First-principles data

1. BaLa2S4 in I-42d: r2SCAN+rVV10 and r2SCAN (remark: signs depend on the cell's orientation) piezoelectric strain coefficient (d14) -11.6 pC/N, piezoelectric strain coefficient (d36) -10.5 pC/N
2. ZnInPS in R3m, No. 160: HSE06 + spin-orbit coupling undoped conductivity over relaxation time (900 K) 0.00014 ×10¹⁸ per Ω m s